Simulation summary

Q: What does MACE-MPA-0 (machine-learned potential) give for Mg4Pd2Ag3 (P-3m1)?
A: The B<sub>0</sub> is 70 GPa.

Task: estimate the r²SCAN result for an Au<sub>Rh</sub> center in TiRh<sub>3</sub> intermetallic (Pm-3m) (1 in 24).
Answer: ΔE<sub>sub</sub> 0.27 eV